1. gas-phase oxidative addition of CH3CH2I to Rh(CH2CHCH2)(CO)2 to form Rh(CH2CHCH2)(C2H5)I(CO)2: ωB97M-V//ωB97X-D3(BJ) Eckart κ(T) for the highest transition state at T = 100 °C 1.1, Eckart κ(T) for the highest transition state at T = 200 °C 1.1, Eckart κ(T) for the highest transition state at T = 300 °C 1.1, Eckart κ(T) for the highest transition state at T = 400 °C 1
2. gas-phase oxidative addition of CH3CH2I to RhCl(PF3)2 to form Rh(C2H5)ClI(PF3)2: ωB97M-V//ωB97X-D3(BJ) Eckart κ(T) for the highest transition state at T = 100 °C 1.1, Eckart κ(T) for the highest transition state at T = 200 °C 1, Eckart κ(T) for the highest transition state at T = 300 °C 1, Eckart κ(T) for the highest transition state at T = 400 °C 1
3. the gas-phase protolysis SiH2Cl2 + CH3OH → SiH2ClOCH3 + HCl: ωB97M-V//ωB97X-D3(BJ) Eckart κ(T) for the highest transition state at T = 100 °C 1, Eckart κ(T) for the highest transition state at T = 200 °C 1, Eckart κ(T) for the highest transition state at T = 300 °C 1, Eckart κ(T) for the highest transition state at T = 400 °C 1
4. the gas-phase addition Nb((CH3)3CN)(N(CH3)2)3 + SiH4 → NbH(SiH3NC(CH3)3)(N(CH3)2)3: ωB97M-V//ωB97X-D3(BJ) Eckart κ(T) for the highest transition state at T = 100 °C 1, Eckart κ(T) for the highest transition state at T = 200 °C 1, Eckart κ(T) for the highest transition state at T = 300 °C 1, Eckart κ(T) for the highest transition state at T = 400 °C 1
5. ligand-exchange pathway from SiH2I2 + AlCl3 to SiHClI2 + AlHCl2 in the gas phase: ωB97M-V//ωB97X-D3(BJ) Eckart κ(T) for the highest transition state at T = 100 °C 1, Eckart κ(T) for the highest transition state at T = 200 °C 1, Eckart κ(T) for the highest transition state at T = 300 °C 1, Eckart κ(T) for the highest transition state at T = 400 °C 1
6. gas-phase oxidative addition MoCp(CO)(NO) + SiH2Cl2 → Mo(SiH2Cl)CpCl(CO)(NO): ωB97M-V//ωB97X-D3(BJ) (ωB97X-V for some structures) Eckart κ(T) for the highest transition state at T = 100 °C 1, Eckart κ(T) for the highest transition state at T = 200 °C 1, Eckart κ(T) for the highest transition state at T = 300 °C 1, Eckart κ(T) for the highest transition state at T = 400 °C 1
7. gas-phase reaction Hf(CH3O)(MeCp)2(CH3) + cyclo[NHSiH2NHSiH2] → Hf(cyclo[NSiH2NHSiH2])(CH3O)(MeCp)(CH3) + MeCpH, second reactant: a molecular model of a silazane ring of two Si; surface modeled: silicon nitride; MeCpH: 1-methylcyclopentadiene: ωB97M-V//ωB97X-D3(BJ) Eckart κ(T) for the highest transition state at T = 100 °C 4.2, Eckart κ(T) for the highest transition state at T = 200 °C 2.3, Eckart κ(T) for the highest transition state at T = 300 °C 1.7, Eckart κ(T) for the highest transition state at T = 400 °C 1.5
8. gas-phase proton-transfer reaction Ga(CH3)3 + N2H4 → Ga(NH2NH)(CH3)2 + CH4: ωB97M-V//ωB97X-D3(BJ) Eckart κ(T) for the highest transition state at T = 100 °C 6.8, Eckart κ(T) for the highest transition state at T = 200 °C 2.9, Eckart κ(T) for the highest transition state at T = 300 °C 2, Eckart κ(T) for the highest transition state at T = 400 °C 1.6